Computed values

a T-phase (P42/nmc) HfO2 (112) film with 10 layers of metal ions and vacuum on both sides (indexed with a = 3.6 Å, b = 3.6 Å, c = 5.2 Å, no adsorbates) was studied in r²SCAN+rVV10 (remark: not checked against measurements; it may have no barrier to the lower form; only metastable), where its tensile (+) or compressive (−) surface stress along the cell's 5.04 Å axis equals -3.36 N/m, its transverse surface stress (90° to the 5.04 Å cell axis, tensile > 0) equals 3.41 N/m and its abs. shear surface stress (along the 5.04 Å cell axis) equals 1.31 N/m.